Simulation summary

We ran r2SCAN meta-GGA on ScIrO4 (P21/c) and found that its G is 74 GPa and its Young's modulus (Y) is 196 GPa.
We ran r²SCAN+U on V3MoO6 (R3, No. 146) and found that its G is 62 GPa and its Young's modulus (Y) is 170 GPa.